{"compound": "ReGa3", "space_group": "P42/mnm", "system": "r2SCAN structure", "method": "r2SCAN meta-GGA", "ballistic conductance per area (across the (001) plane) [×10¹⁵ S/m²]": 0.238, "ballistic conductance per area (across the (100) plane) [×10¹⁵ S/m²]": 0.240, "ballistic conductance per area (across the (110) plane) [×10¹⁵ S/m²]": 0.225, "ballistic conductance per area (across the (101) plane) [×10¹⁵ S/m²]": 0.240, "ballistic conductance per area (across the (111) plane) [×10¹⁵ S/m²]": 0.239}